When SnSr in Cmcm is calculated with r2SCAN meta-GGA, the lowest plasma frequency of any direction is 1.73 eV, the highest plasma frequency of any direction is 3.06 eV, the root-mean-square Fermi velocity is 4.93 10⁵ m/s, the resistivity times mean free path is 40.4 10⁻¹⁶ Ω m², the resistivity times mean free path, along the best axis is 28.2 10⁻¹⁶ Ω m² and the resistivity times mean free path, along the worst axis is 73.6 10⁻¹⁶ Ω m².
We ran r2SCAN meta-GGA on Na2Pb2Te3 in R-3m (remark: without LO-TO splitting) and found that its top optical phonon is 182 cm-1.
When ClIn3Te4 in Cm is calculated with r2SCAN meta-GGA, the electronic permittivity is 7.25.
We ran DFT (PBEsol) on CaLi2S4Sn in Pmn21 and found that its density is 2.69 g/cm³.